Calculated properties

Crystal, Space group, Theory, Remark, Net moment [μB per atom]
ordered Mg0.25Zn0.75S, "P-43m, No. 215", HSEsol, -, 0.00
ZrI2 (zirconium diiodide), "R3m, No. 160", HSE06+D3, -, 0.00
GaLiTeS, "Pna21, No. 33", r2SCAN, -, 0.00
Ni3BiLi2O8, "P4332, No. 212", r2SCAN+U, -, 0.21
Cr2P2O7 (chromium(II) diphosphate), "C2/m, No. 12", r2SCAN+U, -, 0.00
Al2Se2S, Imm2, r2SCAN, -, 0.00
Cu8In, P-31m, r2SCAN, -, 0.00
MnCa4Se5, "I-4, No. 82", r2SCAN+rVV10, the magnetic order is undecided, 0.50
Ni2BaF6, "Pnma, No. 62", r2SCAN+U, -, 0.00
Bi3Pt2Sb, "P21, No. 4", vdW-DF-cx, -, 0.00
Y5Ge3, "P63/mcm, No. 193", r2SCAN, the magnetic order is undecided, 0.03
BiPrSe2, "R-3m, No. 166", r2SCAN+rVV10, 4f moments left out, 0.00
Mg2Sc6N, "Fm-3m, No. 225", PBEsol, -, 0.00
SnMnNa2S4, "C2, No. 5", r2SCAN+rVV10, -, 0.00
CaNi2Sn, P63/mmc, r2SCAN, -, 0.00
AlGaS3, "Cc, No. 9", r2SCAN+rVV10, -, 0.00
In5AgSe8, "P-42m, No. 111", r2SCAN+rVV10, -, 0.00
Y9Sc2Ga3S21, R3, HSE06, -, 0.00
cubic Ti3Zn2O8, -, HSE06, -, 0.00
Cs2ZrB2O6, "R-3m, No. 166", r2SCAN, -, 0.00
Na2PO3, "C2/m, No. 12", HSE06, -, 0.00
PbIn2Pt9, "P4/mmm, No. 123", r2SCAN, -, 0.00
ordered Cd0.8Zn0.2Te, "R3m, No. 160", HSE06+D3, -, 0.00
VCa2O3, "P-3m1, No. 164", r2SCAN, -, 0.00
GaRh12Th4, "Im-3m, No. 229", r2SCAN, -, 0.00
BaTe3O7, "P21/c, No. 14", r2SCAN, -, 0.00
Bi2Rh, "P-1, No. 2", r2SCAN+D4, -, 0.00
Pr4O8PCl, "Pmn21, No. 31", r2SCAN+rVV10, 4f moments left out, 0.00
Zn2Rb2O3, "C2/m, No. 12", vdW-DF3-opt2, -, 0.00
Sc4Fe2O9, "P-3c1, No. 165", r2SCAN+U, -, 0.00
rhombohedral yttrium oxyfluoride, -, r2SCAN+rVV10, -, 0.00
melilite-type ZnSr2Ge2OS6, -, r2SCAN+rVV10, -, 0.00